{"formula": "quaternary Heusler CrFeCoGe", "case": "biaxially strained by -1.6% in the (001) plane", "xc": "GGA-PBEsol", "μ_orb of the most magnetic element [Bohr magnetons]": -0.009, "elastic strain energy [meV/atom]": 2.272, "mean biaxial stress (tension positive) [GPa]": -1.817}
{"formula": "MnRhCoGe", "sg": "#216", "case": "[111] axis strained uniaxially by +2%", "xc": "LDA", "μ_orb of the most magnetic element [Bohr magnetons]": 0.019, "elastic strain energy [meV/atom]": 3.985, "axial stress under uniaxial loading (tensile positive) [GPa]": 5.112}
{"formula": "B2 CoFe", "sg": "Pm-3m", "xc": "LDA", "μ_orb of the most magnetic element [Bohr magnetons]": 0.053}
{"formula": "MnSiAl₂", "sg": "#139", "xc": "GGA-PBEsol", "μ_orb of the most magnetic element [Bohr magnetons]": 0.002}
{"formula": "CrZrNbN₃", "sg": "#107", "xc": "r²SCAN", "remark": "doubtful", "μ_orb of the most magnetic element [Bohr magnetons]": -0.022}
{"formula": "TiNiCo₂", "sg": "#123", "case": "under an applied pressure of 7.5 GPa", "xc": "GGA-PBEsol", "μ_orb of the most magnetic element [Bohr magnetons]": 0.042}
{"formula": "Mn₃FePt₄", "sg": "#123", "xc": "rVV10", "remark": "not the ground state", "μ_orb of the most magnetic element [Bohr magnetons]": 0.038, "Hill-averaged Poisson ratio": 0.312, "longitudinal wave velocity of the polycrystalline aggregate [km/s]": 4.374, "polycrystalline transverse sound velocity [km/s]": 2.288, "elastic Debye temperature θD [K]": 308.4}
{"formula": "Fe₂CrCSn", "sg": "#123", "case": "+2% (001) biaxial strain, out-of-plane dimension fixed", "xc": "r²SCAN", "remark": "doubtful", "μ_orb of the most magnetic element [Bohr magnetons]": 0.052, "elastic strain energy [meV/atom]": 10.61, "mean biaxial stress (tension positive) [GPa]": 6.225}
{"formula": "FeCo₅Al₄", "sg": "#123", "xc": "GGA-PBEsol", "μ_orb of the most magnetic element [Bohr magnetons]": 0.050, "Hill-averaged Poisson ratio": 0.264, "longitudinal wave velocity of the polycrystalline aggregate [km/s]": 7.125, "polycrystalline transverse sound velocity [km/s]": 4.037, "elastic Debye temperature θD [K]": 596.9}
{"formula": "MnCo", "sg": "#221", "case": "+4.5% uniaxial deformation along [001], cell otherwise fixed", "xc": "GGA-PBEsol", "μ_orb of the most magnetic element [Bohr magnetons]": 0.015, "elastic strain energy [meV/atom]": 20.86, "axial stress under uniaxial loading (tensile positive) [GPa]": 12.84}
{"formula": "LaCoSn", "sg": "#129", "xc": "LDA", "μ_orb of the most magnetic element [Bohr magnetons]": 0.051, "Hill-averaged Poisson ratio": 0.374}
{"formula": "BaMnAl6", "sg": "P4/mmm", "xc": "LDA", "μ_orb of the most magnetic element [Bohr magnetons]": 0.036, "Hill-averaged Poisson ratio": 0.277, "longitudinal wave velocity of the polycrystalline aggregate [km/s]": 5.607, "polycrystalline transverse sound velocity [km/s]": 3.115, "elastic Debye temperature θD [K]": 383.4}